We ran MACE-MPA-0 (machine-learned potential) on monoclinic CrBiMoSb3 (space group No. 6) and found that its minimum optical phonon frequency ω_min at the Γ point (imaginary modes negative) is 55.63 cm⁻¹.
We ran PBEsol on Mg3Cd (space group Pm-3m) (+2.4% uniaxial strain along [001], other dimensions held) and found that its minimum optical phonon frequency ω_min at the Γ point (imaginary modes negative) is 112.8 cm⁻¹.
We ran RPBE on rock salt indium nitride ((001) plane strained biaxially by -0.75%) and found that its minimum optical phonon frequency ω_min at the Γ point (imaginary modes negative) is 200.5 cm⁻¹.
When hexagonal ZnCo6P4 (space group No. 187) is calculated with PET-OMat-S (machine-learned potential), the minimum optical phonon frequency ω_min at the Γ point (imaginary modes negative) is 104.6 cm⁻¹.
We ran PBE on cubic perovskite BaMoO3 (at p = 4 GPa) and found that its minimum optical phonon frequency ω_min at the Γ point (imaginary modes negative) is 143.6 cm⁻¹.
We ran PET-OMat-S (machine-learned potential) on rhombohedral RbLaS2 (space group No. 166) ((0001) plane strained biaxially by -2%) and found that its minimum optical phonon frequency ω_min at the Γ point (imaginary modes negative) is 64.51 cm⁻¹.
When tetragonal LaIrP (space group No. 109) is calculated with rev-vdW-DF2, the minimum optical phonon frequency ω_min at the Γ point (imaginary modes negative) is 84.16 cm⁻¹.
We ran PBEsol on α-zirconium and found that its minimum optical phonon frequency ω_min at the Γ point (imaginary modes negative) is 68.21 cm⁻¹.
We ran PBE+D3 on trigonal BaGaGeH (space group No. 156) ((11-20) plane strained biaxially by +1.5%) and found that its minimum optical phonon frequency ω_min at the Γ point (imaginary modes negative) is 89.81 cm⁻¹.
When Pt2CuAl (space group P4/mmm) is calculated with PBEsol, the minimum optical phonon frequency ω_min at the Γ point (imaginary modes negative) is 98.81 cm⁻¹.
We ran PBE on Ga2Al2P3As (space group Amm2) (+2.4% uniaxial strain along [010]) and found that its minimum optical phonon frequency ω_min at the Γ point (imaginary modes negative) is 79.31 cm⁻¹, its average ε_∞ is 10.00 and its directionally averaged long-wavelength refractive index is 3.163.
When tetragonal SrHg2PAs (space group No. 99) is calculated with PET-OMAD-S (machine-learned potential), the minimum optical phonon frequency ω_min at the Γ point (imaginary modes negative) is 15.75 cm⁻¹.
When CuPt-type In0.5Ga0.5As ((0001) plane strained biaxially by -1.5%) is calculated with PET-OMAD-S (machine-learned potential), the minimum optical phonon frequency ω_min at the Γ point (imaginary modes negative) is 41.65 cm⁻¹.
When rhombohedral Sc2ZnO4 (space group No. 160) is calculated with rigid-ion Morse (force field), the minimum optical phonon frequency ω_min at the Γ point (imaginary modes negative) is 117.6 cm⁻¹.
We ran SevenNet-l3i5 (machine-learned potential) on rhombohedral Ti3InO6 (space group No. 146) and found that its minimum optical phonon frequency ω_min at the Γ point (imaginary modes negative) is 79.43 cm⁻¹.
We ran PBE+D3(BJ) on cubic Ba2AgSb (space group No. 225) ((110) plane strained biaxially by +1%) and found that its minimum optical phonon frequency ω_min at the Γ point (imaginary modes negative) is 56.71 cm⁻¹.